Calculated properties

Calculations on rhombohedral Ca2PCl [R-3m] with GGA-PBEsol yield a static dielectric constant of 14.1.

Calculations on tetragonal InKSe2 [I4/mcm] with GGA-PBEsol yield a static dielectric constant of 10.2.

With GGA-PBEsol, we obtain for trigonal CdBeSSe [P3m1] (remark: doubtful) a static dielectric constant of 10.1.

Calculations on InAl2P2As [I-4m2] with GGA-PBEsol yield a static dielectric constant of 11.9.

As measured, AlP (F-43m) has a static permittivity of 9.8 (zincblende). Calculations on B3 AlP with GGA-PBEsol yield a static dielectric constant of 10.5.

Calculations on rhombohedral ZnSiN2 [R3m] with GGA-PBEsol (remark: doubtful) yield a static dielectric constant of 10.8.

Experiment gives GaP (zincblende, F-43m) a static permittivity of 11.1 (300 K). Calculations on hexagonal GaP with GGA-PBEsol (remark: doubtful) yield a static dielectric constant of 12.4.

With GGA-PBEsol, we obtain for GaScAl2N4 [R-3m] a static dielectric constant of 32.9.

Experiment gives BaS (Fm-3m) at ambient pressure a static permittivity of 11.3. Calculations on rocksalt BaS [Fm-3m] (at a pressure of 0.5 GPa) with GGA-PBEsol yield a static dielectric constant of 14.4.

With GGA-PBEsol, we obtain for K4Li4TeS3 [I4mm] a static dielectric constant of 9.2.

With GGA-PBEsol, we obtain for SnSiO3 [R-3] a static dielectric constant of 9.9.

With GGA-PBEsol, we obtain for tetragonal AlScP2 [P-4m2] (remark: doubtful) a static dielectric constant of 12.6.